Simulation summary

- hexagonal Hf2S (P63/mmc), -2.4% biaxial strain in the (0001) plane: SCAN electronic DOS in a window of about ±0.2 eV centered on the Fermi energy 0.446 states/eV per atom
- cubic PtSi (Fm-3m): rVV10 electronic DOS in a window of about ±0.2 eV centered on the Fermi energy 0.453 states/eV per atom, relative energy E_rel (reference: Pnma structure) 300.8 meV per atom
- hexagonal PbMgAg2 (P63/mmc): DFT (LDA) electronic DOS in a window of about ±0.2 eV centered on the Fermi energy 0.283 states/eV per atom
- orthorhombic OsTl2Cl3Br3 (Fmm2), +3.6% biaxial strain in the (001) plane, other dimensions held: DFT-PBEsol electronic DOS in a window of about ±0.2 eV centered on the Fermi energy 0.529 states/eV per atom, spin polarization P close to the Fermi level -98.28 %, largest on-site spin moment 1.266 μB, strain energy E_s 7.299 meV per atom, ⟨σ_∥⟩ (tension positive) 1.240 GPa
- hexagonal ScTe (P63/mmc), +3% uniaxial strain along [11-20]: DFT-r2SCAN electronic DOS in a window of about ±0.2 eV centered on the Fermi energy 0.569 states/eV per atom, strain energy E_s 4.214 meV per atom, uniaxial stress (tension positive) 1.858 GPa
- In2BiF (P4/nmm), -2.4% biaxial strain in the (001) plane: DFT (LDA) electronic DOS in a window of about ±0.2 eV centered on the Fermi energy 0.258 states/eV per atom, strain energy E_s 7.006 meV per atom, ⟨σ_∥⟩ (tension positive) -1.955 GPa
- orthorhombic CrTa2C3 (Immm), +2% biaxial strain in the (001) plane: DFT-PBEsol electronic DOS in a window of about ±0.2 eV centered on the Fermi energy 0.368 states/eV per atom, spin polarization P close to the Fermi level 14.43 %, largest on-site spin moment 2.075 μB, strain energy E_s 15.42 meV per atom, ⟨σ_∥⟩ (tension positive) 11.75 GPa
- TiNbRu2 (P4/mmm), +2.4% shear strain between [110] and [001]: revTPSS electronic DOS in a window of about ±0.2 eV centered on the Fermi energy 0.772 states/eV per atom, mean magnitude of the group velocity on the Fermi surface 3.329 10⁵ m/s
- cubic Pb3La (Pm-3m), on the lattice of LaSn3: DFT-r2SCAN (remark: doubtful) electronic DOS in a window of about ±0.2 eV centered on the Fermi energy 0.603 states/eV per atom, mean magnitude of the group velocity on the Fermi surface 5.826 10⁵ m/s
- TaMoCSi (R3m), +1.6% biaxial strain in the (0001) plane, other dimensions held: DFT-PBEsol electronic DOS in a window of about ±0.2 eV centered on the Fermi energy 0.796 states/eV per atom, mean magnitude of the group velocity on the Fermi surface 3.757 10⁵ m/s, strain energy E_s 9.216 meV per atom, ⟨σ_∥⟩ (tension positive) 6.725 GPa
- LiCaGa (P-6m2), -1.6% biaxial strain in the (0001) plane: r2SCAN+D4 (remark: doubtful) electronic DOS in a window of about ±0.2 eV centered on the Fermi energy 0.805 states/eV per atom
- tetragonal GaAgO2 (P4/mmm): PBE+D3(BJ) (remark: doubtful) electronic DOS in a window of about ±0.2 eV centered on the Fermi energy 0.206 states/eV per atom